An O atom (bonded to 4 In at 2.14 to 2.27 Å) in amorphous In2O3 (a-In2O3) (quenched sample no. 6, free of defects) was studied in r2SCAN with semicore states (remark: such values missed their lab check; a learned potential made the glass), where its ¹⁷O quadrupolar coupling constant C_Q equals -1.41 MHz.
An O atom (bonded to 2 Ga and 1 Zn at 1.82 to 1.93 Å) in amorphous multicomponent oxide with In, Ga and Zn cations in a mole ratio of 1:4:1 (quenched sample no. 6, free of defects) was studied in r2SCAN with semicore states (remark: such values missed their lab check; a learned potential made the glass), where its ¹⁷O quadrupolar coupling constant C_Q equals 5.98 MHz.
Within HSE06 on r2SCAN geometries, an O atom (bonded to 1 In and 3 Zn; 2.95 Å from the defect) at interstitial H (charge -1; as H on metal; nearest metals Zn at 1.8 Å, Zn at 1.8 Å, Zn at 2.5 Å, Zn at 2.7 Å and In at 3.0 Å) in amorphous In-Ga-Zn oxide (In:Ga:Zn = 1:1:2) (remark: such values missed their lab check; a learned potential made the glass; usually not the lowest form at this charge) is found to have a ¹⁷O quadrupolar coupling constant C_Q of 3.20 MHz.
Within DFT-r2SCAN, an O atom (neighbours Ga at 1.84 Å (which has 4 O), In at 2.18 Å (6 O), In at 2.20 Å (5 O); 2.19 Å from the defect) at an O vacancy (charge +2; the missing O was bonded to 2 In and 1 Ga; nearest metals In at 2.0 Å, In at 2.1 Å, Ga at 2.4 Å, In at 2.9 Å and Ga at 3.4 Å) in amorphous indium gallium oxide with an atomic In:Ga ratio of 2:1 (remark: such values missed their lab check; a learned potential made the glass; includes a lasting rearrangement of the glass) is found to have a ¹⁷O quadrupolar coupling constant C_Q of 5.19 MHz and an asymmetry parameter η of the electric field gradient tensor of 0.15.